When CaCu5-type lanthanum pentanickel is calculated with r2SCAN+D3, the net moment is 0.29 μB/atom.

We ran vdW-DF3-opt2 on chromium aluminum carbide MAX phase (remark: in its own antiferromagnetic order) and found that its net moment is 0.00 μB/atom.